the tetragonal Cu₂MnAlSe₄ (101) surface in I4̄ (terminated by Se over Mn, Se and Al) was studied in r2SCAN, where its electron work function equals 5.80 eV.

Within r2SCAN, the (100) surface of TiNb3B4 in Pmm2 (ending in TiNbB2 over Nb2B2) is found to have an electron work function of 3.61 eV.

the monoclinic Sc₃AsTe (101̄) surface in P2₁/m (terminated by Te over Sc) was studied in r2SCAN, where its electron work function equals 3.24 eV.

the rhombohedral BaIr₂Cu (0001) surface in R3m (terminated by Ba over Ir) was studied in r2SCAN, where its electron work function equals 2.74 eV.

Within r2SCAN, the (10-11) surface of La3Pd4 in R-3 (ending in Pd over Pd and La) is found to have an electron work function of 3.06 eV.

Within r2SCAN, the Cu3Au-type TiIr₃ (111) surface (terminated by TiIr₃ over TiIr₃) is found to have an electron work function of 5.01 eV.

the orthorhombic TaCoSi (100) surface in Pnma (terminated by Ta over Ta) was studied in r2SCAN, where its electron work function equals 4.10 eV.

The (110) surface of Co3CdN in Pm-3m (ending in 2 Co over CoCdN) was studied in r2SCAN, where its electron work function equals 4.22 eV.

Within r2SCAN, the (01-12) surface of Sc4Rh2Pd in R-3m (ending in Pd over 2 Sc) is found to have an electron work function of 3.47 eV.

Within r2SCAN, the hexagonal TaRu₃ (101̄1) surface in P6̄m2 (terminated by Ru over Ru and Ta) is found to have an electron work function of 4.78 eV.

Within r2SCAN, the (010) surface of LiIrB in Fddd (ending in 2 Li over B) is found to have an electron work function of 3.28 eV.

Within r2SCAN, the (101) surface of Ba3Al2SnSi in Imm2 (ending in Ba over Sn) is found to have an electron work function of 2.38 eV.

the tetragonal MnFe₄B₂P (110) surface in I4/mcm (terminated by a half-occupied layer of Fe over B) was studied in r2SCAN, where its electron work function equals 4.54 eV.

the tetragonal CuMg₆ZnO₈ (101) surface in P4/mmm (terminated by Mg₂O₂ over CuMgO₂) was studied in r2SCAN, where its electron work function equals 3.56 eV.

the trigonal BaCaZn₂Ge₂ (101̄1) surface in P3̄m1 (terminated by Zn over Ge) was studied in r2SCAN, where its electron work function equals 3.62 eV.

Within r2SCAN, the (010) surface of La4PtAu3 in Pmm2 (ending in La2Au2 over La2PtAu) is found to have an electron work function of 3.04 eV.